First-principles data

Q: What does PBEsol give for monoclinic MgCd3Zn2O6 (space group Cm, no. 8)?
A: The energy of mixing from Mg2ZnO3 and Cd2ZnO3 in the C2/m structure is 36.80 meV/atom.